{"compound": "intermetallic BaY4Ag5", "space_group": "P4/mmm", "method": "r2SCAN", "real dielectric function ε1(633 nm)": -1.6, "imaginary permittivity ε″ at 633 nm": 6.1}
{"compound": "MgFeGaO4 (magnesium iron gallium oxide)", "space_group": "Imma", "method": "r2SCAN+U", "electron density-of-states effective mass [mₑ]": 5.6, "effective density of states for electrons at T = 300 K [per cm³]": 3.4e+20, "ΔE to next CB (same spin) [eV]": 0.29, "effective mass of a hole (m*h) [mₑ]": 2.0, "hole density-of-states effective mass [mₑ]": 6.3, "effective valence band density of states (300 K) [per cm³]": 4e+20}
{"compound": "intermetallic Sc3Ni4Ga2", "space_group": "C2/m", "method": "r2SCAN", "ε″ (interband, 0.5 eV)": 93, "ε″ (interband, 0.75 eV)": 52, "ε″ (interband, 1 eV)": 26, "ε″ (interband, 1.25 eV)": 19, "ε″ (interband, 1.5 eV)": 17, "ε″ (interband, 2 eV)": 18}
{"compound": "CaO (calcium oxide)", "space_group": "Cmcm", "lab value": "CaO (Fm-3m): cohesive energy = 5.5 eV per atom (from formation heats), density = 3.3 g/cm³ (298 K)", "method": "r2SCAN", "formation energy relative to the convex hull [meV/atom]": 96, "E_coh [eV atom⁻¹]": 5.58, "ρ [g cm⁻³]": 3.12}
{"compound": "CuSbAsO6", "space_group": "C2/c", "method": "HSE06", "computed direct gap Eg^dir [eV]": 3.69, "computed E_gap with SO coupling [eV]": 3.59}
{"compound": "Y3NS3", "space_group": "Pnma", "method": "HSE06", "computed direct gap Eg^dir [eV]": 2.35, "computed E_gap with SO coupling [eV]": 2.34}
{"compound": "Ag2Te2S", "space_group": "C2/m", "method": "r2SCAN+rVV10", "ε″ (interband, 0.5 eV)": 22, "ε″ (interband, 0.75 eV)": 8.9, "ε″ (interband, 1 eV)": 6.5, "ε″ (interband, 1.25 eV)": 7.1, "ε″ (interband, 1.5 eV)": 7.9, "ε″ (interband, 2 eV)": 7.0}
{"compound": "KAs2 (potassium arsenide)", "space_group": "C2/m", "method": "r2SCAN+rVV10", "stiffness matrix element C46 [GPa]": -1.7}
{"compound": "Nb6VPd", "space_group": "I4/mmm", "method": "r2SCAN", "bulk modulus K [GPa]": 173}
{"compound": "LaPtGe3 (lanthanum platinum germanide)", "space_group": "I4mm", "method": "r2SCAN", "remark": "metallic, and in good metals electrons carry most of the heat", "electronic thermal conductivity LσT at 300 K (Wiedemann–Franz) [W/m-K]": 37, "Pugh's ductility index (B/G)": 2.45, "P-wave velocity VP [km s⁻¹]": 4.23, "shear-wave speed cs [km s⁻¹]": 2.18, "average acoustic velocity [km s⁻¹]": 2.44, "Debye temp. [K]": 266, "minimum lattice thermal conductivity [W/m-K]": 0.64}
{"compound": "Er2Nb3Ge4 (erbium niobium germanide)", "space_group": "Pnma", "method": "r2SCAN", "N(EF) [per eV per atom]": 0.33}
{"compound": "Ba2Ag6InAl", "space_group": "C2/m", "method": "r2SCAN", "average Ba Bader charge [e]": 1.33, "average Ag Bader charge [e]": -0.62, "average In Bader charge [e]": -0.08, "average Al Bader charge [e]": 1.14}